Simulation summary

rev-vdW-DF2 predicts that Ni(dmap)2 adsorbed on Ni/Si-terminated NiSi(111) precovered with 7.8 Ni per nm² (1.54 nm² cell, dmap: 1-dimethylamino-2-propoxide) has a longest C-O bond length within the adsorbate of 1.47 Å, a longest C-N bond length within the adsorbate of 1.48 Å and a Ni-N bond length within the adsorbate of 2.20 Å.